Simulation summary

According to PET-MAD-S 1.6+D3(BJ) (machine-learned potential), SrN3Br in P21/m has a Voigt–Reuss–Hill shear modulus of 24.32 GPa, a VRH-averaged elastic modulus E of 61.42 GPa, an isotropic Poisson ratio (VRH) of 0.263, a vL (polycrystal) of 4.407 km s⁻¹, a polycrystalline transverse sound velocity of 2.500 km s⁻¹ and a Debye temperature ΘD from the average sound velocity of 316.4 K. At the HSE06 level, BeCuAgGeS4 in I-4 shows a lowest optical phonon frequency at Γ (imaginary shown as negative) of 70.66 cm^-1. According to HSE06, BaCuIn3 in I-4m2 has a mean atomic volume of 27.4 Å³/atom. According to r2SCAN, scheelite-type scandium vanadate has a Voigt–Reuss–Hill shear modulus of 52.18 GPa, a VRH-averaged elastic modulus E of 142.3 GPa, a C11 of 309.6 GPa, a C12 of 147.3 GPa and a C13 of 110.7 GPa. At the HSE06 level, SrPt2Zn3 in P6/mmm shows a mean atomic volume of 18.7 Å³/atom. At the PBEsol level, Hg2InAlI4 in P1 (remark: without LO-TO splitting) shows a highest-frequency Γ mode without LO–TO splitting of 335 cm^-1. According to r2SCAN, KZn2BO3Cl2 in R32 (+1.5% biaxial strain in the (0001) plane) has an energy difference ΔE with respect to the unstrained lattice of 3.173 meV/atom and a mean biaxial stress (tension positive) of 1.647 GPa. According to PBEsol, AsP3 in R3 (remark: doubtful) has a static dielectric constant of 22.7. At the HSE06 level, Y2ZrCu3 in P-3m1 shows a calculated energy band gap of 0.00 eV. At the r2SCAN+SOC level, HfNb3Mo2N6 in P3m1 shows a heat of formation of -1.00 eV atom⁻¹. At the PET-OMAD-S (machine-learned potential) level, CsRbTe in P42/mmc shows a lowest optical phonon frequency at Γ (imaginary shown as negative) of 40.33 cm^-1. According to PBEsol, ZrPd2Zn in P63/mmc has an average DOS within approximately ±0.2 eV of the Fermi level of 0.537 states/eV per atom, a Voigt–Reuss–Hill shear modulus of 48.43 GPa, a VRH-averaged elastic modulus E of 131.9 GPa, a C11 of 230.0 GPa, a C12 of 134.4 GPa and a C13 of 110.4 GPa. At the PET-OMAD-S (machine-learned potential) level, ordered Ta1.5Nb0.5C in Pm shows a lowest optical phonon frequency at Γ (imaginary shown as negative) of 123.2 cm^-1. At the PET-MAD-S 1.6 (machine-learned potential) level, ScTi4Cu in P4/mmm (remark: doubtful: it relaxed to a cell whose proportions differ from the given one's by over 8%) shows a heat of formation of 0.01 eV atom⁻¹. At the MACE-MPA-0 (machine-learned potential) level, MgCd3Hg2Te6 in P3m1 (+2.4% uniaxial strain along [1-100]) (remark: without LO-TO splitting) shows a highest-frequency Γ mode without LO–TO splitting of 235 cm^-1. At the HSE06 level, Co2AlGa2 in P-3m1 shows a calculated energy band gap of 0.00 eV. According to LDA, TaNb2WO6 in R3 (remark: doubtful: it includes the strain energy of another functional's geometry) has a mixing enthalpy with respect to R3 Nb3WO6 and R3 Ta3WO6 of -1.021 meV/atom. At the HSE06 level, RhGaS in Pmn21 shows a mean atomic volume of 16.1 Å³/atom. According to HISS+SOC, Ru2PtGa4 in I4/mmm has an average DOS within approximately ±0.2 eV of the Fermi level of 0.217 states/eV per atom. At the r2SCAN level, V4LiCuC2 in P-6m2 shows a mass density of 5.114 g/cm³, a mean nearest-neighbour distance of 2.184 Å, a unit-cell edge length a of 2.871 Å, a cell length c of 13.56 Å and a mean Li-site bond distance (CN = 12) of 2.934 Å. According to PET-OMat-S (machine-learned potential), Cu2ZnSnSeTe3 in Cm (remark: without LO-TO splitting) has a highest-frequency Γ mode without LO–TO splitting of 192 cm^-1. According to LDA, RbTcF6 in Fm-3m (remark: doubtful: the average over energy may be far from the value at the Fermi level itself, and can even change the other way) has an average DOS within approximately ±0.2 eV of the Fermi level of 2.043 states/eV per atom. At the HSE06 level, La3Bi6SbAs2 in C2/m (-1% biaxial strain in the (010) plane) shows a calculated energy band gap of 0.00 eV. According to RS-DDH, Rb2TaSBr5 in I4mm has a calculated energy band gap of 3.93 eV.